PtZn2Ga [P63/mmc] by the bands' velocities (r2SCAN, with PBEsol's spin-orbit correction) → plasma energy in r2SCAN 5.93 eV
(201)-oriented Ag5Cd5Sr2 surface [Cmmm, #65] by DFT (r2SCAN) → surface energy 0.78 J/m2
Na8Sr [I4/mmm, #139] by DFT (r2SCAN) → volume 40.3 Å³/atom
LaNd3Ga4O12 [Pm] by DFT (r2SCAN) → lattice thermal conductivity in its best direction at 300 K by the Boltzmann equation in r2SCAN 6.33 W/(m K)